formula & symmetry & case & method & result \\
\hline
AgAu$_3$O$_2$ & R-3m & -0.75% biaxial strain in the (0001) plane & PBEsol & lattice constant a 5.951 Å; lattice constant c 10.09 Å; density 11.76 g/cm³; mean distance to the nearest neighbour 2.070 Å; shortest distance from Ag to its first shell of neighbours 2.291 Å; longest distance from Ag to its first shell of neighbours 2.291 Å \\
TaMo$_2$C$_3$ & P-6m2 & - & PBE & energy of formation -0.20 eV/atom \\